1. (110) tetragonal RhSn4 surface in I41/acd, slab thickness = 6.6 Å: hybrid DFT (HSE06) (remark: doubtful: it includes the strain energy of another functional's geometry) surface energy 0.76 J/m²
2. In2HfCl2Br4 in C2/m, (110) surface, 11.7 Å film: optB88-vdW (remark: doubtful: it includes the strain energy of another functional's geometry) surface energy 0.16 J/m²